| compound | space group | functional | energy of formation [eV/atom] |
|---|---|---|---|
| Ba3HgTl | Cmcm | r2SCAN+rVV10 | -0.49 |
| cubic GaV₄S₈ | - | r2SCAN | -1.14 |